Calculated properties

r²SCAN predicts that the (001) surface of RbCuTe3 (C2/c) (11.5 Å film) (remark: doubtful) has a work function of 4.88 eV.